HSE run on TiMoN2 (P6_3/mmc, hexagonal) finished: calculated bandgap = 0.00 eV
HSE run on Sr2GeTe2Se2 (P2_1/m, monoclinic) finished: calculated bandgap = 1.01 eV
DD-r²SCANH with spin-orbit coupling run on Ba3SrTa2O9 (P63/m) finished: calculated bandgap = 6.95 eV
r²SCAN run on L12 NdPt3 (remark: 4f levels left out) finished: calculated bandgap = 0.00 eV